Calculated properties

ordered In0.25Ga0.75P in No. 156, (11-20) slab, 5.9 Å thick | DFT-PBE | EA: 4.4 eV